Calculated properties

orthorhombic B5F2O8Sb in Cmc21 by r2SCAN meta-GGA -> theoretical minimum direct energy gap 5.40 eV
triclinic AlBO8PV in P1 by r2SCAN meta-GGA -> theoretical minimum direct energy gap 3.35 eV